Computed values

1. a free-standing (101) film of 5 cation layers cut from tetragonal (P42/nmc) ZrO2, indexed on a 3.6 × 3.6 × 5.2 Å cell, with 5 H2O taken up on each face per 45 Å² cell: LDA on r2SCAN+rVV10 geometries (remark: the same calculation in r2SCAN+rVV10 missed its lab check) surface energy σ (mean of both faces, relative to the crystal and free H2O at 0 K) -1.03 J/m2, E_ads per H2O on the clean slab (negative if exothermic) -1.384 eV
2. a free-standing (110) film of 8 cation layers cut from polar orthorhombic (Pca21) HfO2, polar axis c, with 3 × (O added as a peroxide) on each face per 36 Å² cell: r2SCAN+rVV10 (remark: not checked against measurements) surface energy σ (mean of both faces, relative to the crystal and free O2 at 0 K) 2.55 J/m2, total energy referenced to the bulk monoclinic (P21/c) crystal and isolated O2 molecules at T = 0 K 770.2 meV per cation, E_rel of the parent crystal (reference: bulk monoclinic P21/c) 44.8 meV per cation, adsorption energy per O atom as peroxide, relative to the bare film and O2 (negative if favorable) 0.361 eV, magnitude of the vacuum-level offset between the two faces 0.45 eV, ionisation energy minus that of the adsorbate-free film (taken from the bulk valence band edge, mean of both sides) 2.24 eV
3. a free-standing (100) film of 6 cation layers cut from monoclinic (P21/c) Hf0.5Zr0.5O2, Hf and Zr in alternate planes, with 2 H2O taken up on each face per 27 Å² cell: HSE06 on r2SCAN+rVV10 geometries (remark: the same calculation in r2SCAN+rVV10 missed its lab check) surface energy σ (mean of both faces, relative to the crystal and free H2O at 0 K) -0.02 J/m2, E_ads per H2O on the clean slab (negative if exothermic) -1.489 eV